Ni2PuO6 (Pnnm)
functional: r2SCAN+U
size of the spin moment per nickel atom with spin-orbit interaction included: 1.42 Bohr magnetons
size of the spin moment per plutonium atom with spin-orbit interaction included: 1.33 Bohr magnetons
size of the spin moment per oxygen atom with spin-orbit interaction included: 0.11 Bohr magnetons
net spin magnetic moment including spin–orbit interaction: 3.96 μB per formula unit

RaSr2Bi2 (P-3m1)
functional: r2SCAN+rVV10
theoretical smallest direct gap including spin–orbit coupling (SOC): 0.96 eV

TlSmP2Se6 (P21)
functional: r2SCAN+rVV10
me* (DOS): 1.4 m0
effective density of states in the conduction band at room temperature: 4e+19 per cm³
ΔE to next CB: 0.35 eV
effective mass (holes): 1.2 m0
mdh*: 1.6 m0
valence-band effective DOS at room temperature: 4.8e+19 per cm³

RbTlS3 (P21)
functional: r2SCAN+rVV10
theoretical smallest direct gap including spin–orbit coupling (SOC): 1.31 eV

C8H15ClN2O (P-1)
functional: r2SCAN+rVV10
O-site Vzz: -18.9 ×10²¹ V/m²
EFG asymmetry parameter η at the O site: 0.89
magnitude of the O quadrupole coupling constant: 11.7 MHz
highest ν_NQR(O): 3.15 MHz
Cl-site Vzz: 0.55 ×10²¹ V/m²
EFG asymmetry parameter η at the Cl site: 0.78

Li2CeUF8 (I-4)
functional: r2SCAN+U
energy distance to the next-lowest conduction band with the same spin orientation: 0.01 eV
exchange splitting between the conduction band minima of the two spin channels: 0.90 eV
mdh*: 33 m0
valence-band effective DOS at room temperature: 4.8e+21 per cm³
ΔE to next VB (same spin): 0.04 eV

Tl3BiPo (P21/m)
functional: r2SCAN+rVV10
thallium 6s occupation number per atom: 1.7
band center ε_6s − EF of occupied Tl states: -5.98 eV
thallium 6p occupation number per atom: 1.3
bismuth 6s occupation number per atom: 1.8
band center ε_6s − EF of occupied Bi states: -11.03 eV
bismuth 6p occupation number per atom: 3.1

TaNiAl (Imma)
functional: r²SCAN
Ni–Ni nearest-neighbor distance: 2.43 Å
nearest-neighbour Ni–Al distance: 2.44 Å
nearest-neighbour Ta–Ni distance: 2.84 Å